DFT results

| compound | space group | case | method | remark | result |
|---|---|---|---|---|---|
| O-deficient, Tm-doped monoclinic HfO<sub>2</sub> (P21/c), 6.25% of cation sites holding Tm and 1.56% of O sites empty for charge neutrality | - | fully relaxed, single Hf<sub>30</sub>Tm<sub>2</sub>O<sub>63</sub> SQS | DFT-PBEsol | not checked against measurements | mean optical permittivity 4.89 |
| amorphous In-Ga-Zn oxide (In:Ga:Zn = 1:3:6) | - | O atom (neighbours Zn at 1.95 Å (which has 4 O), Ga at 1.96 Å (3 O), Zn at 1.98 Å (4 O), In at 2.21 Å (5 O); 3.21 Å from the defect) at an O vacancy (charge 0; the missing O was bonded to 1 Ga and 2 Zn; nearest metals Zn at 1.3 Å, Ga at 1.6 Å, Ga at 2.8 Å, Zn at 2.9 Å and Zn at 3.4 Å), 1 eV broadening, energy scale calibrated to ZnO's measured peak | LAK with a full core hole on r2SCAN geometries | such values missed their lab check; a learned potential made the glass | onset of the O K-edge absorption (where the cross-section reaches 0.25 Mb) 532.18 eV; centroid of the O K-edge absorption (over 528 to 548 eV) 538.52 eV; peak energy of the O K-edge absorption (1st of 2 peaks) 535.7 eV; peak energy of the O K-edge absorption (2nd of 2 peaks) 537.5 eV |
| Ta | Im-3m | interstitial S, most stable site, S next to 6 Ta, S taken from H2S with release of H2 | DFT-r2SCAN | not checked against measurements | solution energy (without zero-point energy) -0.22 eV; solution energy (with zero-point energy) -0.28 eV |
| polar o-Hf<sub>0.5</sub>Zr<sub>0.5</sub>O<sub>2</sub> with 6.25% of the cations replaced by Sr and 3.12% of the O sites left vacant as compensation | - | -2% biaxial strain relative to the polar phase's (001) plane, lowest-energy orientation for this phase, one Hf<sub>15</sub>Zr<sub>15</sub>Sr<sub>2</sub>O<sub>62</sub> SQS cell | HSE06 on r2SCAN+rVV10 geometries | not checked against measurements | energy relative to the polar Pca21 film -27.3 meV per formula unit |